Calculated properties

Within harmonic transition-state theory on RPBE//rev-vdW-DF2, the reaction Ir(hfac)(CO)2* → Ir(CO)2* + hfac* on Ir(111) precovered with 11.2 Al per nm² (1.61 nm² cell, hfac: hexafluoroacetylacetonate) (remark: the surface itself rearranges; it may split as it lands; the search may have missed a lower arrangement of the layer; the saddle is mainly another motion than the bond's breaking; may be too fast, as any rise to the separated fragments isn't counted; further bonds break past the saddle) is found to have a log10 of the forward rate constant in s⁻¹ (200 °C) of 9.9, a log10 of the forward rate constant in s⁻¹ (300 °C) of 10.4 and a log10 of the forward rate constant in s⁻¹ (400 °C) of 10.8.